Computed values

AgAl (P-6m2, No. 187), (0001) in-plane biaxial strain of +1.6%, no out-of-plane cell relaxation
functional: LDA
average nearest-neighbor distance: 2.754 Å
distance from silver to the closest atom in its first coordination shell: 2.754 Å
d_max from Ag to its first coordination shell: 2.944 Å

CdMg5Te6 (C2), +2% uniaxial strain along [010], other dimensions held
functional: r2SCAN
harmonic average of the effective mass of holes over crystal directions: 0.572 m₀

CdInGe (F-43m)
functional: PBEsol
average DOS within approximately ±0.2 eV of the Fermi level: 0.575 states/eV per atom
Fermi-surface average of v_F: 8.584 10⁵ m/s
directionally averaged bare plasma frequency: 7.377 eV
ρ × λ (directional average): 9.187 10⁻¹⁶ Ω m²

ordered Ge0.2Si0.8C (R3m, No. 160)
functional: GFN1-xTB (tight binding)
remark: without LO-TO splitting
top zone-centre optical mode: 761 cm^-1

Ru2FeNi (C2/m, No. 12), -1.2% (001) biaxial strain
functional: PBE
average DOS within approximately ±0.2 eV of the Fermi level: 1.123 states/eV per atom
Fermi-surface average of v_F: 3.567 10⁵ m/s
spin polarization P close to the Fermi level: -0.35 %
largest local spin magnetic moment μ_spin: 2.035 Bohr magnetons

KBiO2 (R-3m, No. 166)
functional: PBE
a: 3.621 Å
lattice parameter c: 18.93 Å
density ρ: 6.491 g/cm³
average nearest-neighbor distance: 2.542 Å

TiPtSe2Te2 (P-3m1, No. 164), pressure: 2 GPa
functional: r2SCAN+rVV10
magnetic moment: 0.1 μ_B/atom

ordered WSe1.5Te0.5 (P3m1, No. 156)
functional: PBE+D3(BJ)
volume: 21 Å^3/atom

rutile-type cobalt fluoride, (001) in-plane biaxial strain of +1.6%, no out-of-plane cell relaxation
functional: PBEsol
lowest zone-center optical phonon frequency (negative if imaginary): 92.05 cm^-1

SnPbGe2 (Pmn21, No. 31), -2% (001) biaxial strain
functional: PET-OMat-S (machine-learned potential)
strain energy: 4.758 meV/atom
mean biaxial stress (tension positive): -1.224 GPa

MoSiC2 (P-4m2, No. 115)
functional: PBE
volume: 12 Å^3/atom

Cd2NF (R-3m), +0.5% uniaxial strain along [0001]
functional: PET-OMat-S (machine-learned potential)
volume: 15 Å^3/atom

AgCrP2Se6 (C2)
functional: rev-vdW-DF2
E_f: -0.2 eV/atom

Sc4InGaN6 (C2/m, No. 12), (001) in-plane biaxial strain of -4.5%, no out-of-plane cell relaxation
functional: PBE
remark: doubtful
CBM effective mass: 0.50 m₀

Ca3In2 (P4/mbm, No. 127)
functional: PBE
density ρ: 3.623 g/cm³
average nearest-neighbor distance: 3.271 Å
a: 8.902 Å
lattice parameter c: 4.046 Å
average distance from the In site to its 9 nearest neighbors: 3.347 Å

ordered Ta0.25Nb0.75 (Fm-3m, No. 225), lattice parameters set to TaW3 values
functional: PBEsol
calculated bandgap energy: 0.0 eV